DFT results

| Crystal | Space group | System | Theory | Remark | Result |
|---|---|---|---|---|---|
| Ga2CO | R-3m | - | MACE-MPA-0 (machine-learned potential) | without LO-TO splitting | maximum zone-center phonon frequency (no LO-TO splitting) 518 cm-1 |
| ZrRu8 intermetallic | I4/mmm, tetragonal | - | r2SCAN | - | calculated bandgap energy 0.00 eV |
| InSeS | C2/m, monoclinic | - | PET-MAD-S 1.6+D3(BJ) (machine-learned potential) | - | softest optical mode frequency at q = 0 (negative if unstable) 52.17 cm-1 |
| iron bromide (FeBr4) | I-42m, tetragonal | - | r2SCAN+rVV10 | - | cell volume per atom 29.6 Å^3/atom |
| hafnium cobalt nickel silicide (Hf2CoNi3Si4) | Cm, monoclinic | +2.25% shear strain between [001] and [010] | PBEsol | - | near-Fermi-level density of states (DOS, window half-width ≈ 0.2 eV) 0.671 states/eV per atom; E_strain 1.717 meV per atom; τ_shear 1.859 GPa |
| SrPb4Se4S | Immm | -3% biaxial strain in the (100) plane | PBEsol | - | CBM effective mass 0.21 m_e |
| lanthanum scandium oxide (LaSc3O6) | Imm2, orthorhombic | +1% biaxial strain in the (010) plane, other dimensions held | r2SCAN | - | CBM effective mass 2.08 m_e |
| In4PSb3 | I-42m | on the lattice of In4AsSb3 | r2SCAN | - | Hill shear modulus 24.35 GPa; Young's modulus (Voigt–Reuss–Hill average) 61.36 GPa; c11 65.07 GPa; c12 31.74 GPa; c13 31.39 GPa; c33 64.09 GPa |
| LaPdAl intermetallic | C2/m, monoclinic | - | MACE-MPA-0 (machine-learned potential) | - | softest optical mode frequency at q = 0 (negative if unstable) 57.90 cm-1 |
| Sc2TeS | R3m, rhombohedral | - | PBEsol | doubtful: the k-mesh, or the interpolation on it, may be too coarse | near-Fermi-level density of states (DOS, window half-width ≈ 0.2 eV) 0.216 states/eV per atom; Fermi velocity averaged over the Fermi surface 2.981 10⁵ m/s |
| calcium niobium oxide (Ca2NbO3) | C2/m, monoclinic | - | PBEsol | doubtful: it relaxed to a cell whose proportions differ from the given one's by over 8% | calculated bandgap energy 0.00 eV |
| Zr2Hf4TaMoGe4 | I4mm, tetragonal | - | PBEsol | - | c33 297.6 GPa; c44 24.74 GPa; ν (Hill average) 0.380; speed of sound (longitudinal, polycrystalline) 4.202 km/s; shear sound speed (polycrystalline) 1.851 km/s; Debye temperature derived from elastic moduli 236.4 K |
| TaAgCu intermetallic | P4/nmm, tetragonal | - | SCAN | - | near-Fermi-level density of states (DOS, window half-width ≈ 0.2 eV) 0.389 states/eV per atom |
| Cr2Cu2SbS6 | C2/m, monoclinic | spins up-up-down | r2SCAN | - | near-Fermi-level density of states (DOS, window half-width ≈ 0.4 eV) 0.178 states/eV per atom; spin polarization ratio near the Fermi energy 9.62 %; largest local magnetic moment (spin contribution) 2.678 μB; energy relative to the ferromagnetically initialized state 115.1 meV per Cr atom |
| CoNiAl2 | Pmma | -1% biaxial strain in the (010) plane | r2SCAN | - | near-Fermi-level density of states (DOS, window half-width ≈ 0.2 eV) 0.577 states/eV per atom; E_strain 1.619 meV per atom; average in-plane stress (tensile positive) -2.338 GPa |
| EuHCl | P4/nmm, tetragonal | -1% uniaxial strain along [110] | PBEsol+U | - | net spin moment 2.33 μB per atom |
| WTiSi2C4 | P3m1, trigonal | P3m1 order with 30% unlike pairs | rSCAN | doubtful: it includes the strain energy of another functional's geometry | ΔE relative to the P3m1 ordered structure (20% unlike pairs) 39.08 meV per atom |
| strontium palladium iron arsenide (SrPdFeAs2) | F222, orthorhombic | - | PBEsol | - | cell volume per atom 19.2 Å^3/atom |
| iron indium silicide (Fe2InSi) | P4/mmm, tetragonal | - | r2SCAN-L | - | net spin moment 0.48 μB per atom |
| SrLaFeSnO6 | Pc | - | r2SCAN | not the ground state | Debye temperature derived from elastic moduli 497.4 K |
| vanadium tungsten selenide (VW3Se8) | Pmm2, orthorhombic | - | GFN1-xTB (tight binding) | - | cell volume per atom 18.0 Å^3/atom |
| TiCoPtAl | F-43m | -2.4% uniaxial strain along [001] | PBEsol | - | near-Fermi-level density of states (DOS, window half-width ≈ 0.2 eV) 0.815 states/eV per atom; Fermi velocity averaged over the Fermi surface 2.289 10⁵ m/s; spin polarization ratio near the Fermi energy -8.49 %; largest local magnetic moment (spin contribution) 1.146 μB; magnetocrystalline anisotropy energy (MAE, easy axis positive) 0.049 meV per atom; uniaxial magnetocrystalline anisotropy constant Ku (positive for easy axis) 0.577 MJ/m³ |
| Ti6ZnBi2 intermetallic | P-62m, hexagonal | - | SevenNet-0 (machine-learned potential) | - | Hill shear modulus 28.75 GPa; Young's modulus (Voigt–Reuss–Hill average) 79.38 GPa; c11 156.1 GPa; c12 98.85 GPa; c13 98.83 GPa; c33 113.7 GPa |
| iron cobalt oxide (FeCoO4) | Imm2, orthorhombic | - | r2SCAN | - | net spin moment 0.15 μB per atom |